Calculated properties

| Crystal | Symmetry | Functional | Maximum local spin moment [μB] |
|---|---|---|---|
| SrPbLa2CoTe2O12 | R3 | r2SCAN+rVV10 | 2.627 |